First-principles data

PBEsol on r²SCAN+rVV10 geometries run on periodic (001) heterostructure of alternating SrTiO3 and LaScO3 perovskite layers, stacking 1/1, all stresses relaxed, Pc structure, pc axes, a no longer than b (remark: not checked against measurements) finished: average Born effective charge of Ti along the a axis = 6.00 e, average Born effective charge of Ti along the b axis = 6.00 e, site-averaged BEC of Ti along c = 5.77 e, average Born effective charge of Sc along the a axis = 4.17 e, average Born effective charge of Sc along the b axis = 4.17 e, site-averaged BEC of Sc along c = 4.60 e
PBEsol on r²SCAN+rVV10 geometries run on rutile TiO2 with 2 Sc for Ti and 1 W for Ti in 16 formula units, lowest arrangement found, stress-free, space group Cm, the ideal rutile cell's axes a ≤ b (remark: not checked against measurements; the rutile cell can't hold a distortion that may lower it) finished: average Born effective charge of Ti along the a axis = 6.07 e, average Born effective charge of Ti along the b axis = 6.07 e, site-averaged BEC of Ti along c = 7.42 e, average Born effective charge of W along the a axis = 8.46 e, average Born effective charge of W along the b axis = 8.46 e, site-averaged BEC of W along c = 8.81 e
PBEsol on r²SCAN+rVV10 geometries run on perovskite-phase BaTiO3 with Mg occupying 1 of the Ti sites and La occupying 2 of the Ba sites in 8 formula units, stress-free monoclinic Cm phase, most stable ordering found, pseudocubic frame with a ≤ b ≤ c (remark: not checked against measurements) finished: average Born effective charge of Ti along the a axis = 6.46 e, average Born effective charge of Ti along the b axis = 6.05 e, site-averaged BEC of Ti along c = 6.05 e, average Born effective charge of Mg along the a axis = 2.61 e, average Born effective charge of Mg along the b axis = 2.66 e, site-averaged BEC of Mg along c = 2.66 e